Calculated properties

With r2SCAN+rVV10, we obtain for TeSeO4 [P42/m] an E$_{form}$ of -0.94 eV per atom.